Simulation summary

With r2SCAN, we obtain for the 36 Zn atoms in amorphous indium-zinc oxide (1:1 In:Zn) (defect-free, quenched sample 6) (remark: not checked against measurements; a learned potential made the glass) a mean initial-state Zn 1s BE shift of the 30 atoms with 4 O nearest neighbors (vs. the overall Zn mean) of 0.05 eV and a mean initial-state Zn 1s BE shift of the 5 atoms with 5 O nearest neighbors (vs. the overall Zn mean) of -0.22 eV.